Al4BSb5 [No. 160] was studied in SevenNet-0 (machine-learned potential), where its incompressibility equals 51 GPa.
Within PBEsol, VRu2 [Immm] (on the lattice of VNi2) is found to have a calculated band-gap energy of 0.00 eV.